Simulation summary

Formula	Space group	Case	Method	Remark	E<sub>f</sub> [eV atom⁻¹]
ordered PbS<sub>0.2</sub>Te<sub>0.8</sub>	R-3m, rhombohedral	-	DFT (PBEsol)	-	-0.40
VRuCoAl	P4mm, tetragonal	-	mBEEF	-	-0.62
MoPt<sub>3</sub>S<sub>8</sub>	C2/m, monoclinic	-	MACE-MPA-0 (machine-learned potential)	doubtful: it includes the strain energy of another functional's geometry	-0.32
TiWS<sub>3</sub>Se	P3m1, trigonal	-	r²SCAN+D3(BJ)	-	-1.11
Ti<sub>3</sub>Ge	Pm-3n, cubic	-	mBEEF	-	-0.42
Ca2VO4	Pbam	spins ferromagnetic	DFT-LDA	doubtful: it includes the strain energy of another functional's geometry	-3.11
Ir3CuN	Pm-3m	-	DFT (PBEsol)	-	0.61
Ca2AuP	R3m	-	RPA@r²SCAN	-	-0.94
NaFe<sub>2</sub>BiO<sub>6</sub>	R3, rhombohedral	ferromagnetically ordered	DFT (r2SCAN)	-	-1.47
TaAu6Sb	P4/mmm	-	hybrid DFT (HSE06)	-	0.14
ordered In<sub>0.4</sub>Ga<sub>0.6</sub>P	Imm2, orthorhombic	-	MACE-MPA-0 (machine-learned potential)	-	-0.33
Nb<sub>3</sub>Te	Pm-3n, cubic	-	DFT (PBEsol)	-	-0.25
HfCo2Ga	Pm-3m	-	DFT (r2SCAN)	doubtful: it includes the strain energy of another functional's geometry	-0.36
TiNb2Si2C5	P3m1	-	WC	doubtful: it includes the strain energy of another functional's geometry	0.00
C<sub>24</sub>H<sub>15</sub>AsF<sub>6</sub>O<sub>8</sub>S<sub>8</sub>	P-1, triclinic	-	SevenNet-l3i5+D3(BJ) (machine-learned potential)	-	-0.48
Hf<sub>5</sub>In<sub>3</sub>	Cmmm, orthorhombic	-	PET-OMAD-S (machine-learned potential)	-	-0.17